Computed values

* monoclinic ZrO2 (P21/c), mercury replacing zirconium, charge -1, spin 1/2, about C1 symmetry, nucleus: Zr with 7 O at 2.06 to 2.29 Å, 2.11 Å from the atom with the most spin: r2SCAN on HSE06 geometries (remark: this charge is never the stable one) quadrupole interaction constant eQV_zz/h for zirconium-91 -24.2 MHz, ∫(ρ↑ − ρ↓) dV over the atom's Voronoi cell -0.003 electrons